formula; symmetry; system; functional; result
ScOBr; P4/nmm; (001) surface; HSE06, with the vacuum from r2SCAN+rVV10; "IP_HSE06 8.01 eV; E_vac − E_CBM (HSE06, most stable face) 4.46 eV"
orthorhombic Ba3O(CO4); Pnma; -; r²SCAN; net magnetization 0.00 Bohr magnetons per atom
cubic cesium calcium tin chloride Cs2CaSnCl6; Fm-3m; -; HSE06; computed direct band gap 4.46 eV
20 µm of 2H-AlGa3N4, doped to 2.4e16 cm⁻³; -; -; PBE bands corrected to HSE06 with PBE electron-phonon scattering, in energy-diffusion and device equations; "reverse breakdown voltage VBR 1100 V; critical electric field 3.27 MV/cm"